Calculated properties

DFT-r2SCAN run on GaMnNi2 (Fm-3m, no. 225), (110) surface finished: electron work function = 4.67 eV
DFT-r2SCAN run on CGe3Sr2Th3 (P63/mcm, no. 193), (10-12) surface finished: electron work function = 2.98 eV
DFT-r2SCAN run on KS4Th2 (P21/m, no. 11), (001) surface finished: electron work function = 1.24 eV
DFT-r2SCAN run on Ag3P6Sn5 (I-42m, no. 121), (001) surface finished: electron work function = 4.45 eV
r2SCAN+rVV10 run on Sr4ThO4N (I4/mmm), (110) surface finished: electron work function = 2.89 eV
r2SCAN+rVV10 run on niobium tetratelluride (P4/mcc, no. 124), (100) surface finished: electron work function = 4.86 eV
DFT-r2SCAN run on ZrWMn (Imma), (010) surface finished: electron work function = 4.35 eV
DFT-r2SCAN run on YPd (Pnma), (101) surface finished: electron work function = 3.09 eV
DFT-r2SCAN run on H6RhSr2 (Fm-3m, no. 225), (210) surface finished: electron work function = 2.32 eV
DFT-r2SCAN run on As2CuF2GaLa4 (P63/mmc, no. 194), (0001) surface finished: electron work function = 1.64 eV
DFT-r2SCAN run on Cr4LiN5 (I4/m, no. 87), (100) surface finished: electron work function = 4.10 eV
r2SCAN+rVV10 run on PtSe7Ta2 (C2/m, no. 12), (100) surface finished: electron work function = 5.22 eV
r2SCAN+rVV10 run on AsRh2Sn (P21/m, no. 11), (10-1) surface finished: electron work function = 4.85 eV
r2SCAN+rVV10 run on ordered Ta0.5Nb0.5C (R-3m, no. 166), (10-14) surface finished: electron work function = 3.70 eV
r2SCAN+rVV10 run on Al3Ir4Li (I4/mmm, no. 139), (114) surface finished: electron work function = 4.87 eV
DFT-r2SCAN run on KP4Pa2Sc (R-3m, no. 166), (0001) surface finished: electron work function = 1.65 eV
DFT-r2SCAN run on Hg2Pd6Sb (Cmmm, no. 65), (010) surface finished: electron work function = 4.73 eV
DFT-r2SCAN run on As6Ca6Cu5Ni (P-62m, no. 189), (10-12) surface, spin-paired calculation finished: electron work function = 3.45 eV
DFT-r2SCAN run on ScVRu2 (Fm-3m), (100) surface finished: electron work function = 3.60 eV
DFT-r2SCAN run on ε-FeSi (P213), (210) surface finished: electron work function = 4.72 eV
DFT-r2SCAN run on Ni5Cu12O (P-4m2), (001) surface finished: electron work function = 5.31 eV
DFT-r2SCAN run on Fe2MnAl (I4/mmm), (110) surface finished: electron work function = 4.26 eV
DFT-r2SCAN run on FeMoTi2 (Fm-3m, no. 225), (311) surface finished: electron work function = 3.59 eV
rev-vdW-DF2 run on Cu2Te3 (C2/m, no. 12), (112) surface finished: electron work function = 5.04 eV
DFT-r2SCAN run on Ni3In2Al2 (I4/mmm), (001) surface, no spin finished: electron work function = 4.56 eV
DFT-r2SCAN run on Au2Pd (Immm, no. 71), (010) surface finished: electron work function = 5.18 eV
DFT-r2SCAN run on Ni5Si (Cmmm, no. 65), (131) surface finished: electron work function = 5.00 eV
DFT-r2SCAN run on Hf3MgN (P-3m1, no. 164), (0001) surface finished: electron work function = 4.10 eV
DFT-r2SCAN run on MoSi (P4/nmm, no. 129), (001) surface finished: electron work function = 4.33 eV
DFT-r2SCAN run on IrOs3Y2 (R-3m, no. 166), (01-12) surface finished: electron work function = 3.90 eV
r2SCAN+rVV10 run on Sc7Sn2N6 (P63/mmc), (0001) surface finished: electron work function = 4.99 eV
r2SCAN+D4 run on B2C2Li (R-3m, no. 166), (0001) surface finished: electron work function = 6.07 eV